Computed values

r2SCAN on r2SCAN+rVV10 geometries predicts that the reaction Si-C + H2O → Si-OH + H-C of one molecule with one Si-C bond in amorphous hydrogenated silicon carbonitride (a-SiCN:H) containing 21 at.% hydrogen (Si$_{46}$N$_{32}$C$_{26}$H$_{28}$ model) (a single typical 1.9 Å bond between the attacked Si (bound to 2 N, 2 C) and the leaving C (bound to 2 H, 2 Si, angles to the bond 107°, 110°, 112°)) (remark: the same calculation in r2SCAN+rVV10 missed its lab check on reaction energies; the glass is a bond-switching model; this glass's gap and easiest reactions may be those of defects) has a net reaction energy E$_{rxn}$ (reference: molecule in vacuum and empty glass matrix, negative values favorable) of -0.44 eV.